With r²SCAN, we obtain for NiAg2Cu5 (space group R3m, #160) (remark: doubtful: the k-mesh, or the interpolation on it, may be too coarse) a lattice constant a of 2.652 Å and a lattice constant c of 50.84 Å.

Calculations on oxygen incorporated on the nitrogen sublattice (site 1 of 2) in Hf8C3As2N3 (space group P-3m1, #164) (11.1% O doping) with r²SCAN yield a lattice constant a of 3.331 Å, a lattice constant c of 22.76 Å, a mean distance from the doped site to its 6 nearest neighbours of 2.411 Å and a change in volume per atom of 0.222 %.